Computed values

With r2SCAN+rVV10, we obtain for a freestanding (0001)-oriented α-Al₂O₃ (corundum structure, R3̄c) film 8 cation layers thick (indices for (a, b, c) = (4.8, 4.8, 13.0) Å, 1 HCl(ads) per 20 Å² on each side) (remark: not checked against measurements) an E_surf (mean of both faces, relative to the crystal and free HCl at 0 K) of 0.45 J m⁻², a total energy referenced to the bulk alpha phase (corundum structure, R3̄c) and isolated HCl molecules (T = 0 K) of 67.9 meV per cation and a binding energy per adsorbed HCl relative to the pristine film (negative for favorable binding) of -2.080 eV.
With rev-vdW-DF2, we obtain for stepped Ir(211) with one top-plane Ir atom replaced by Ru (remark: this method missed its lab check on pure metals) a Ru-for-Ir substitution energy vs. solid ruthenium and iridium of 0.12 eV and an impurity segregation energy, E(this site) − E(same site type 4.6 Å deep) of 0.29 eV.
Calculations on the reaction Al(N(CH3)3)* → Al* + N(CH3)3* on Rh(111) precovered with 11.9 AlF per nm² (surface cell area 1.01 nm²) with harmonic transition-state theory on r2SCAN+rVV10//rev-vdW-DF2 (remark: the same calculation in rev-vdW-DF2 missed its lab check on clean surfaces' barriers; the layer rearranges into a higher form than its reference, and a lower one may exist; the search may have missed a lower arrangement of the layer; only an estimate, as no saddle converged; the slab's lower magnetic state isn't used) yield a base-10 logarithm of the forward reaction rate constant in s⁻¹ at 200 °C of 9.7, a base-10 logarithm of the forward reaction rate constant in s⁻¹ at 300 °C of 10.4, a base-10 logarithm of the forward reaction rate constant in s⁻¹ at 400 °C of 10.9 and a lg(k_rev/s⁻¹) at 300 °C, site-normalised, unit coverages of 10.6.
Calculations on the reaction O-H* + SiMe3(NMe2) → O-SiMe3* + HNMe2 (first ligand exchange) on hydroxylated monoclinic-phase ZrO₂ (001), bridging OH site density 7.5 per nm² (1.07 nm² surface cell) with HSE06-D3(BJ)//r2SCAN+rVV10 (remark: not checked against measurements) yield an energy of adsorption before reaction, with negative values for bound states of -1.06 eV, an E_rxn (separated products vs. separated reactants) of -1.18 eV, a reaction energy from separated reactants to adsorbed products, before desorption of -1.64 eV and a desorption energy of the gaseous product of 0.46 eV.
With rev-vdW-DF2, we obtain for the band of the umbrella of CH3 bonded to C (one mode per cell) at the reacting site after the step O-H* + ZnEt2 → O-ZnEt* + C2H6 on hydroxylated (1̄11) surface of monoclinic HfO₂ with 2.3 terminal OH/nm² and 2.3 bridging OH/nm² (cell area 1.3 nm²) (remark: such values missed their lab check in r2SCAN+rVV10; the product may have lower forms) a harmonic wavenumber of 1348 1/cm.
With r2SCAN on r2SCAN+rVV10 geometries, we obtain for a surface Mo atom (bonded to 10 Mo, and to C and Ru of the adsorbate; 0.1 Å above the adsorbate-free surface's top heavy atom; one of 2 alike) beside the adsorbed product of the step Ru(dmbd)(CO)3 → Ru(dmbd)(CO)2* + CO* (dmbd = 2,3-dimethylbutadiene) on pristine Mo(110) (at a coverage of 0.89/nm²) (remark: the product may have lower forms) a Q_Bader of Mo (ground state) of 0.27 e and a final-state Bader charge of Mo, including the core-hole charge of -0.20 e.
Calculations on SiHCH₃ on (131)-oriented C54 TiSi₂ with a mixed Si/Ti terminating layer (crystal axes chosen so that a < b < c) with optB88-vdW//rev-vdW-DF2 (remark: the same calculation in rev-vdW-DF2 missed its lab check) yield an energy of formation from CH₄(g), SiH₄(g) and H₂(g) of -1.00 eV.
Calculations on gaseous TiMe2 (name: dimethyltitanium) with binary-encounter-Bethe (BEB) theory on Hartree-Fock orbitals with an ωB97M-V threshold (remark: not checked against measurements; Hartree-Fock's electronic state may differ from DFT's) yield a total cross section for ionization by electron impact at 8 eV of 0.150 Å², a total cross section for ionization by electron impact at 10 eV of 0.489 Å², a total cross section for ionization by electron impact at 12 eV of 1.17 Å², a total cross section for ionization by electron impact at 15 eV of 2.50 Å², a total cross section for ionization by electron impact at 20 eV of 5.04 Å² and a total cross section for ionization by electron impact at 30 eV of 8.19 Å².
Calculations on the reaction MoCl5 → MoCl5* (between the inhibitors) at a full inhibitor layer of butanethiol (bound by BuSH → C4H9S* + ½ H2; 5.7 per nm²), less one molecule per cell, on bare Ru(0001) (1.57 nm² cell, gas at 10 Pa) with transition-state theory on optB88-vdW//r2SCAN+rVV10 (remark: not checked against measurements; from a constrained structure, not a true saddle; the inhibitors move aside, over an unknown barrier; the top may be a constrained point on the way into the layer; with estimated vibrations) yield a log10(k_rev/s⁻¹) at 400 °C of 2.7 and a log10 of the reactive sticking probability at 400 °C of 0.0.
Calculations on gaseous NbOCl2 (name: dichlorooxoniobium) with B2GP-PLYP-D3(BJ)//ωB97X-D3(BJ) (remark: not checked against measurements; a ground state's spin is unsure) yield an adiabatic electron affinity of 2.01 eV and a vertical detachment energy of the anion of 2.26 eV.
With HSE06 on r2SCAN geometries, we obtain for an O atom (bonded to 1 In and 2 Ga; 3.53 Å from the defect) at interstitial H (charge +1; as a hydroxyl; nearest metals Ga at 2.5 Å, Zn at 2.5 Å, Zn at 2.9 Å, In at 3.1 Å and In at 3.4 Å) in InGaZnO₄ (amorphous, low density, 5.24 g/cm³) (remark: such values missed their lab check; a learned potential made the glass) a C_Q(¹⁷O) of 6.67 MHz.
With r2SCAN with HSE06 band edges + a polaron self-interaction correction, we obtain for La incorporated on the B sublattice in monoclinic Al7 B1 N8 (No. 8) (chemically ordered alloy) (remark: less sure for a partly filled d or f shell; the host's gap may be too narrow; the carriers may be the host's own) a donor level (+/0) above E_v of 0.50 eV and a donor level (+/0) below E_c of 4.59 eV.
With HSE06 (partly with r2SCAN force constants) + T-matrix and Boltzmann transport, we obtain for Au on Si's site in diamond cubic Si (Fd-3m) (charge -1, no free-carrier scattering, 1e20 defects/cm³, 300 K, relaxation-time approximation) (remark: the same calculation in r2SCAN missed its lab check on dopants that give free carriers; rough, as its electronic state depends on the k-points; the force constants are rough) a frequency at which the cumulative κ_L reaches 50% of its total of 3.6 THz and a phonon mean free path at 50% cumulative thermal conductivity of 57 nm.
With PBE0-D3(BJ)/SMD//B3LYP-D4, we obtain for the aqueous cleavage of the V-O bond of VO(OH)2-OVO(OH)2 (a cluster model of V2O5) by HCl (3 further explicit waters, etchant at 1 mol/L, its parts already together, an alternative to the lowest path found, a path on which the metal first binds the new group) (remark: this method missed its lab check; the metal has fewer neighbors than in many solids, so may react far more easily than its film; the metal may hold too few waters; ωB97M-V's barriers on metals are below measured ones; forms with a further bridge, which can be much lower, were left out) an effective activation Gibbs energy at 25 °C (maximum rise above the lowest preceding minimum, reactants included) of 67.4 kJ mol⁻¹.
With PBEsol ΔSCF on r2SCAN+rVV10 geometries, we obtain for an Al atom (in AlBr2; bonded to 2 Br, and to 3 N of the surface) of the adsorbed product of the step N-H* + AlBr3 → N-AlBr2* + HBr on AlN(10-10), with one NH2 on each top Al and one H on each top N (coverage 1.08 per nm²) (remark: its lab check passed, but had no case like this; its calibration, in a metal, may not carry over; the product may have lower forms) an Al 2p3/2 BE (vs. E_vac of the adsorbate-free surface, one-point calibration to experiment) of 78.38 eV.
Calculations on octafluorocyclobutane adsorbed on bare NiAl(110) (molecular adsorption, coverage 1.08 nm⁻²) with r2SCAN+rVV10 yield a Bader net charge on the adsorbed molecule or its fragments of -0.08 e and a ΔWF on adsorption of -0.12 eV.